| compound | symmetry | case | theory | d(H–O) at the defect [angstrom] | H...O separation between the hydrogen of the defect and the closest acceptor it points towards [angstrom] | total spin magnetic moment [Bohr magnetons] |
|---|---|---|---|---|---|---|
| ZrSiO4 | I41/amd | Al on Si's site next to interstitial H, charge 0, C1 symmetry | DFT (r2SCAN) | 0.985 | 1.953 | 0 |